DFT results

## zinc-blende Si₀.₅Ge₀.₅ [F4̄3m], indium substituting for silicon, 3.7% In-doped
DFT-PBEsol results
calculated largest energy gap near the Fermi level: 0.323 eV
calculated electronic gap between occupied and empty levels: 0.000 eV
measured: Si0.5Ge0.5 (alloy, amorphous): optical gap 1.43 eV (film, hydrogenated a-Si,Ge:H, about 50 at.% Ge, magnetron sputtered, Tauc plot)